Simulation summary

C12H8N4NiO2 in P21/c
functional: r2SCAN+rVV10
formation energy: -0.11 eV per atom

RbKUS4 in Cmcm
functional: r2SCAN+rVV10
formation energy: -1.47 eV per atom